Calculated properties

When Ga4SnSe7 (space group Pc) is calculated with derived from AMSET without the carriers' screening of phonons (r2SCAN's bands fitted to HSE06's, with spin-orbit coupling), and from the phonons' Boltzmann equation (r2SCAN+rVV10), the figure of merit zT at 900 K and optimal hole doping, with κ_l scaled from its 300 K value is 0.395. We ran derived from AMSET without the carriers' screening of phonons (r2SCAN's bands fitted to HSE06's, with spin-orbit coupling), and from the phonons' Boltzmann equation (r2SCAN+rVV10) on La2GeCl2 (space group P-3m1) and found that its figure of merit zT at 900 K and optimal hole doping, with κ_l scaled from its 300 K value is 0.83. When Zn3MgSe4 (space group I-42m) is calculated with derived from AMSET without the carriers' screening of phonons (r2SCAN's bands fitted to HSE06's, with spin-orbit coupling), and from the phonons' Boltzmann equation (r2SCAN), the figure of merit zT at 900 K and optimal hole doping, with κ_l scaled from its 300 K value is 0.274. We ran derived from AMSET without the carriers' screening of phonons (r2SCAN's bands fitted to HSE06's, with spin-orbit coupling), and from the phonons' Boltzmann equation (r2SCAN+rVV10) on CsYZnTe3 (space group Cmcm) and found that its figure of merit zT at 900 K and optimal hole doping, with κ_l scaled from its 300 K value is 0.62.